Formula & System & Functional & Remark & Result \\
\hline
bare Cu(111) & reaction SiH3(NSi2H6) → SiH2(NSi2H6)* + H*, 0.88 nm² cell, gas at 10 Pa & transition-state theory on rev-vdW-DF2//r2SCAN+rVV10 & this method missed its lab check on sticking probabilities & Arrhenius activation energy of the reaction from the adsorbed state at 250 °C 0.02 eV; log10 of the rate constant from the adsorbed state in s⁻¹ at 250 °C 12.8; decadic logarithm of the reverse reaction rate constant, k in s⁻¹, at 250 °C 8.1; log10 of the reactive sticking coefficient at 250 °C -0.4 \\
gas-phase dissociative ionization e⁻ + SiMe(SiH3) → SiMe + SiH3⁺ + 2 e⁻ & - & ωB97M-V//ωB97X-D3(BJ) & not checked against measurements & thermochemical reaction threshold ΔE(0 K) 10.60 eV \\
gaseous Hf(SH)4 & name: tetrakis(sulfanyl)hafnium & ωB97M-V//ωB97X-D3(BJ) & - & S 3p AO contribution to the ionized MO (vertical ionization) 94 %; r_rms of the orbital vacated on vertical ionisation 2.3 Å \\
amorphous Ta2O5 with an areal OH density of 4.7 groups/nm² & reaction O-H* + Ti(OiPr)4 → O-Ti(OiPr)3* + iPrOH (first ligand exchange), 1.27 nm² slab cell & ωB97M-V//r2SCAN+rVV10 & not checked against measurements; one patch of a glass that a learned potential made & adsorption energy prior to reaction, negative for binding -2.40 eV; reaction energy from separated reactants to separated products -1.15 eV; best-site reaction energy including product desorption, from separated reactants to separated products (best of the sites found) -1.64 eV; ΔE_rxn from the separated reactants to the adsorbed products, prior to desorption -2.14 eV; ΔE_des of the gaseous product 0.98 eV \\
gaseous CuCp(CNMe) & CNMe: methyl isocyanide & PBE0-D3(BJ) & - & smallest Cu-C interatomic distance, central atom to ligand 1.782 Å; d_max(Cu-C), center to ligand 2.192 Å; intrinsic atomic orbital partial charge on the central copper 0.85 e; atoms-in-molecules (AIM) charge of the central Cu atom 0.55 e \\
Ga2I6 in the solid state & 2 formula units per primitive cell of the P21/c molecular crystal & rev-vdW-DF2 & - & crystal density 4.654 g/cc; unit-cell length along the unique axis 5.982 Å; lowest optic mode frequency at the Brillouin-zone centre 20 cm⁻¹ \\
fourth transition state in the aqueous cleavage of the Si-Si bond of SiH2F-SiH3 (a cluster model of silicon) by HF2⁻ & 3 further explicit waters, etchant at 1 mol/L, associative path; at this point: 2 H transfers & ωB97M-V/SMD//B3LYP-D4 & - & charge of the central Si in Knizia's intrinsic atomic orbital scheme 1.49 e; q_IAO(leaving Si) -0.20 e \\
gas-phase dissociative ionization e⁻ + InMe(SiMe3) → In(SiMe3)⁺ + CH3 + 2 e⁻ & - & B2GP-PLYP-D3(BJ)//ωB97X-D3(BJ) & not checked against measurements & thermochemical reaction threshold ΔE(0 K) 7.58 eV \\